First-principles data

According to DFT-LDA, B-doped wurtzite AlN with B on 4.17% of cation sites ((0001)-oriented film at 0% epitaxial strain, biaxial, one Al46B2N48 special quasirandom structure, uniform switching through the hexagonal layered (h-BN-type) phase) (remark: not checked against measurements) has a switching barrier of 403.9 meV per formula unit and an energy of the reversed state relative to the start, with the dopants left in place of 0.0 meV per formula unit.
According to r²SCAN, interstitial H at the coincidence interface of B20 CoSi(001) with bcc Ta(110) (one impurity atom per 1.15 nm² at the lowest-energy interstitial site, commensurate at 6:15 surface unit cells, relative rotation 1°, Ta slab under 2.7% and -3.2% strain) (remark: not checked against measurements; an idealized interface, with no sites tried inside the Ta; the host has moments that may be an artifact; the interface was relaxed in a higher electronic state) has a segregation energy from an interstitial site in bulk CoSi (negative if bound) of -1.37 eV.
According to rev-vdW-DF2//r²SCAN+rVV10, the removal of one surface atom as SiF4(g) on SiO2 (amorphous, OH-terminated, rearranged) with F substituted for OH at an areal density of 4.1 nm⁻² (lateral cell area of 1.45 nm²) (remark: not checked against measurements; a rebuilt layer, which a real surface needn't reach; an upper bound; one patch of a glass that a learned potential made) has a removal energy (at the easiest site found, with any ligands taken from the surface) of 7.97 eV.
According to GGA-PBEsol, Zr at the Σ5 (210)[001] symmetric tilt grain boundary in bcc Mo (one solute atom per 0.89 nm²) (remark: only its sign in r2SCAN was checked against measurements) has a Rice-Wang change in the work of separation per solute atom (negative if embrittling) (solute left where the cleavage finds it) of -0.37 eV.
At the ωB97M-V//ωB97X-D3(BJ) level, ZrCl4(CO) → ZrCl4 + CO (gas phase) (remark: not checked against measurements) shows a bond dissociation energy at 0 K of 0.23 eV.
According to r²SCAN on r²SCAN+rVV10 geometries, a surface Ni atom (bonded to H and 4 Si, and to Si of the adsorbate; 0.2 Å above the adsorbate-free surface's top heavy atom) beside intact adsorbed SiH2(NMe2)2 on bare NiSi(010), in the setting Pnma, whose b is the shortest axis (coverage 0.89 per nm²) (remark: the thin slab distorts; the surface is metastable, as it has a lower form) has a Bader charge of Ni (ground state) of -0.53 e and a Bader charge of Ni (with the core hole, counting its charge) of -0.12 e.
At the rev-vdW-DF2 level, the dissociation of Al(CH3CH(CH2)CH3)Cl* into Al(CH3CH(CH2)CH3)* and Cl* on Al/Rh-terminated RhAl(110) shows a Al-Cl distance in the transition state (breaking bond) of 2.69 Å, a magnitude of the transition state's imaginary frequency (rigid slab) of 61 cm-1, a net Bader charge on the adsorbate in the transition state of 0.36 e and a zero-point correction to the forward barrier of 0.00 eV.
According to r²SCAN, a free-standing (110) nanofilm (thickness 2.95 nm) of ruthenium monoaluminide (Pm-3m) (14 atomic layers thick, top surface covered by an ordered fluorine overlayer at 7.9 atoms nm⁻², T = 300 K, current ∥ [001], from atomic-sphere projections) (remark: magnetic here, unlike the bulk, perhaps spuriously; functionals differ widely on its moments) has a share of the ballistic conductance (layer 6 from the top, Al/Ru) of 7.5 %, a share of the ballistic conductance (layer 7 from the top, Al/Ru) of 7.1 %, a share of the ballistic conductance (layer 8 from the top, Al/Ru) of 7.2 %, a share of the ballistic conductance (layer 9 from the top, Al/Ru) of 7.4 %, a share of the ballistic conductance (layer 10 from the top, Al/Ru) of 7.2 % and a share of the ballistic conductance (layer 11 from the top, Al/Ru) of 7.3 %.
According to ωB97X-D3(BJ), the gas-phase reaction Ru(C2H5)Cp(CO) + Si(OOH)(OSiH3)3 → RuH(OOSi(OSiH3)3)(C2H5)Cp(CO) (second reactant: a molecular model of a hydroperoxide; surface modeled: silica) (remark: a species has a lower, rearranged form) has a H-O distance (broken bond, in the product) of 3.29 Å, a H-O Mayer bond order (broken bond, in the product) of 0.00, a Ru-H distance (new bond in the product) of 1.56 Å, a Ru-H Mayer bond order (new bond in the product) of 0.76, a Ru-O distance (new bond in the product) of 2.04 Å and a Ru-O Mayer bond order (new bond in the product) of 0.55.
At the optB88-vdW//rev-vdW-DF2 level, the reaction 9/2 [Cu(Me-amd)]2(g) + 9 [Al(CH3)2Cl]2(g) → Cu9Al4(s) + 9 Al(Me-amd)Cl2(g) + 5 Al(CH3)3(g) + 21 CH3(g) (Me-amd: N,N'-dimethylacetamidinate) (remark: this method missed its lab check, putting depositions too far uphill) shows an electronic reaction energy of 29.65 eV, a reaction free energy with each gas at 1 bar (200 °C) of 10.80 eV, a reaction free energy with each gas at 1 bar (300 °C) of 7.34 eV and a reaction free energy with each gas at 1 bar (400 °C) of 3.95 eV.
At the r²SCAN level, hydrogen interstitial (H_i) in low-density amorphous InGaZnO4, density 5.53 g/cc (charge +1, hydroxyl O bonded to Zn at 1.96 and 2.11 Å and In at 2.26 Å, next O at 2.0 Å from H) (remark: a learned potential made the glass; this method's wavenumbers just missed their lab check) shows a harmonic O-H stretch wavenumber of 3609 cm-1, a O-H bond length of 0.974 Å and a Bader charge of H of 0.60 e.
At the r²SCAN+rVV10//rev-vdW-DF2 level, atomic Br adsorbed on Al-terminated Al3Ta(110) (remark: the same calculation in rev-vdW-DF2 missed its lab check on binding energies) shows a harmonic free energy of adsorption at 10 Pa (200 °C) of -2.49 eV, a harmonic free energy of adsorption at 10 Pa (300 °C) of -2.30 eV and a harmonic free energy of adsorption at 10 Pa (400 °C) of -2.10 eV.
At the r²SCAN with a full core hole level, an O atom (neighbours Ga at 1.87 Å (which has 5 O), Zn at 2.00 Å (4 O), Zn at 2.04 Å (5 O), In at 2.32 Å (6 O)) in amorphous In-Ga-Zn oxide (In:Ga:Zn = 1:1:4) (defect-free, quenched sample 1, 1 eV broadening, energy scale calibrated to ZnO's measured peak) (remark: such values missed their lab check; a learned potential made the glass) shows an onset of the O K-edge absorption (where the cross-section reaches 0.25 Mb) of 532.05 eV, a centroid of the O K-edge absorption (over 528 to 548 eV) of 538.84 eV, a peak energy of the O K-edge absorption (1st of 4 peaks) of 534.2 eV, a peak energy of the O K-edge absorption (2nd of 4 peaks) of 536.7 eV, a peak energy of the O K-edge absorption (3rd of 4 peaks) of 539.9 eV and a peak energy of the O K-edge absorption (4th of 4 peaks) of 542.9 eV.
At the ωB97X-D3(BJ) level, gaseous GaH(AsH3) (name: (arsine)hydridogallium) shows a Ga-H distance (center to ligand) of 1.695 Å, a Ga-As distance of 2.904 Å and a As-Ga-H angle of 72 degrees.
At the harmonic transition-state theory on optB88-vdW//rev-vdW-DF2 level, the reaction Ru(CH2CHCH2)(cod)* → Ru(cod)* + CH2CHCH2* on Ru(0001) (cod: 1,5-cyclooctadiene) (remark: the same calculation in rev-vdW-DF2 missed its lab check on barriers; the saddle has no imaginary mode on a rigid slab) shows a log10 of the forward rate constant in s⁻¹ (200 °C) of 12.0, a log10 of the forward rate constant in s⁻¹ (300 °C) of 12.3, a log10 of the forward rate constant in s⁻¹ (400 °C) of 12.5 and a log10 of the backward rate constant in s⁻¹ (300 °C, per site at unit coverages) of 9.5.
According to r²SCAN+rVV10, the reaction Mo(MeCp)(CO)2(NO) → O* + C8H7MoNO2* (Mo(MeCp)(CO)2(NO) = dicarbonyl(methylcyclopentadienyl)(nitrosyl)molybdenum) at a full inhibitor layer of acetylacetone (enol) (bound by Hacac → C5H7O2* + ½ H2; 3.4 per nm²) on bare TiN(100) surface (lateral cell area: 1.78 nm²) (remark: not checked against measurements) has a transition-state energy (relative to the separated reactants) of 1.27 eV and a shift of the transition-state energy by the inhibitor (inhibited less uninhibited surface, each at its best site) of 3.78 eV.
According to HSE, Mg/Zr co-substituted wurtzite GaN with cation-site fractions of 12.5% Mg and 12.5% Zr (relaxed lattice parameters and positions (zero stress), one Ga36Mg6Zr6N48 SQS, no configurational averaging) (remark: this method missed its lab check) has a calculated band gap (counting any defect levels) of 2.89 eV.
At the ωB97M-V//ωB97X-D3(BJ) level, F⁻ production by DEA to gas-phase CoOF2 with CoOF as the neutral fragment (remark: not checked against measurements) shows a thermochemical threshold energy at 0 K of -0.79 eV.
According to HSE06 on r²SCAN geometries, a Ga atom (bonded to 5 O; 3.93 Å from the defect) at an O vacancy holding one H (charge +1; as H on metal; the missing O was bonded to 2 In and 1 Ga; nearest metals Ga at 1.7 Å, In at 2.1 Å, In at 3.3 Å, In at 3.5 Å and Ga at 3.6 Å) in amorphous In-Ga-Zn oxide (In:Ga:Zn = 2:3:1) (remark: such values missed their lab check; a learned potential made the glass) has a quadrupole coupling C_Q of ⁷¹Ga of 14.5 MHz.
At the r²SCAN level, a Zn atom (bonded to 3 O and 1 H; to 4 O without the defect; 1.74 Å from the defect) at interstitial H (charge -1; as H on metal; nearest metals Zn at 1.7 Å, Zn at 1.7 Å, Zn at 1.8 Å, In at 2.9 Å and Zn at 3.3 Å) in amorphous 5:1:6 indium-gallium-zinc oxide (remark: not checked against measurements; a learned potential made the glass; usually not the lowest form at this charge; includes a lasting rearrangement of the glass; without the cell's charged background, about 0.2 eV higher per unit of positive charge; with the core hole its sign may differ) shows an initial-state Zn 1s binding-energy shift (relative to its element's mean in the defect-free film) of 0.55 eV and an initial-state Zn 1s binding-energy shift (relative to the same atom without the defect) of 0.54 eV.
According to GGA-PBEsol, NaCl-type Al0.67Sc0.33N with B substituting 2.08% of the cations (relaxed lattice parameters and positions (zero stress), one Al31Sc16BN48 SQS, no configurational averaging) (remark: the same calculation in r2SCAN+rVV10 missed its lab check) has an energy relative to the wurtzite phase of 38.8 meV per formula unit.
According to r²SCAN on r²SCAN+rVV10 geometries, reacted HfCl4 (split into Cl2Hf (on N and Si) and 2 × Cl (on Si)) on bare β-Si3N4(10-10) (coverage 0.76 per nm²) (remark: other products may be lower) has a shift of the vacuum level by the adsorbate (relative to the adsorbate-free surface) of -0.18 eV.
According to transition-state theory on r²SCAN-D4//PBE0-D3(BJ), the gas-phase reaction BH2(NHMe) → BH + MeNH2 (remark: not checked against measurements; the saddle lies below the separated products; the program warned about an electronic state) has a log10 of the high-pressure rate constant in s⁻¹ (200 °C) of -40.7, a log10 of the high-pressure rate constant in s⁻¹ (300 °C) of -30.5 and a log10 of the high-pressure rate constant in s⁻¹ (400 °C) of -23.4.
According to RPBE//r²SCAN+rVV10, the reaction Zr(C2H5)4* → Zr vacancy + Zr(C2H5)4(g) at a top Zr atom (originally bonded to 6 F) on β-ZrF4(100) (1.54 nm² cell) (remark: not checked against measurements) has a desorption energy of the etch product of -1.59 eV.